Computed values

DFT (PBEsol) predicts that half-Heusler MgCuSn (wavelength: 633, thickness: 10) has an a* value of -3, a CIELAB yellow-blue coordinate b* of -31, a C*<sub>ab</sub> of 31, a solar absorptance of a flat surface of 33 %, a visible light transmittance of a film 10 nm thick of 41 % and an energy width of the hyperbolic regime of 0.00 eV.
DFT (r2SCAN) gives HfSBr [R3m, rhombohedral] (wavelength: 633, thickness: 10) an a* value of -2, a CIELAB yellow-blue coordinate b* of -9, a C*<sub>ab</sub> of 10, a solar absorptance of a flat surface of 73 %, a visible light transmittance of a film 10 nm thick of 80 % and an energy width of the hyperbolic regime of 0.68 eV.